Calculated properties

compound & system & method & remark & result \\
\hline
amorphous In-Ga-Zn oxide (In:Ga:Zn = 2:1:3) & O atom (bonded to 2 In, 1 Ga and 1 Zn at 1.83 to 2.42 Å), defect-free, quenched sample 7 & LAK on r2SCAN geometries & such values missed their lab check; a learned potential made the glass & C_Q(¹⁷O) -2.45 MHz \\
Ga-Zn-O in the amorphous phase (Ga:Zn at. ratio 5:1) & O atom (bonded to 3 Ga; 2.35 Å from the defect) at interstitial H (charge -1; as H on metal; nearest metals Ga at 1.6 Å, Ga at 2.3 Å, Ga at 2.6 Å, Ga at 3.0 Å and Ga at 3.2 Å) & HSE06 on r2SCAN geometries & such values missed their lab check; a learned potential made the glass; usually not the lowest form at this charge & C_Q(¹⁷O) 5.68 MHz \\
amorphous In-Zn oxide (In:Zn = 2:1) & O atom (bonded to 3 In and 1 Zn; 3.84 Å from the defect) at interstitial H (charge -1; as a hydroxyl; nearest metals Zn at 2.5 Å, Zn at 2.6 Å, Zn at 2.6 Å, In at 2.7 Å and In at 2.8 Å) & LAK on r2SCAN geometries & such values missed their lab check; a learned potential made the glass; it may ionize in a larger cell; metals trap two of the electrons, and in HSE06 such forms are almost never as stable as charge +1 & C_Q(¹⁷O) -1.68 MHz \\
amorphous In-Ga oxide (In:Ga = 1:5) & O atom (neighbours Ga at 1.88 Å (which has 5 O), Ga at 1.90 Å (5 O), Ga at 1.97 Å (4 O); 2.43 Å from the defect) at interstitial H (charge -1; as H on metal; nearest metals Ga at 1.6 Å, Ga at 1.7 Å, Ga at 2.7 Å, Ga at 3.1 Å and Ga at 3.1 Å) & LAK on r2SCAN geometries & such values missed their lab check; a learned potential made the glass; usually not the lowest form at this charge & C_Q(¹⁷O) 5.46 MHz; η (EFG) 0.44 \\
In-Zn-O in the amorphous phase (In:Zn at. ratio 1:2) & O atom (bonded to 1 In and 3 Zn; 3.04 Å from the defect) at interstitial H (charge -1; as a hydroxyl; nearest metals Zn at 2.3 Å, Zn at 2.5 Å, In at 2.6 Å, In at 2.6 Å and In at 2.8 Å) & HSE06 on r2SCAN geometries & such values missed their lab check; a learned potential made the glass; it may ionize in a larger cell; metals trap two of the electrons, and in HSE06 such forms are almost never as stable as charge +1; includes a lasting rearrangement of the glass & C_Q(¹⁷O) -2.06 MHz \\
amorphous Ga$_{2}$O$_{3}$ & O atom (bonded to 3 Ga; 2.79 Å from the defect) at an O vacancy (charge 0; the missing O was bonded to 4 Ga; nearest metals Ga at 1.2 Å, Ga at 1.7 Å, Ga at 2.2 Å, Ga at 2.5 Å and Ga at 3.5 Å) & LAK on r2SCAN geometries & such values missed their lab check; a learned potential made the glass & C_Q(¹⁷O) 5.32 MHz \\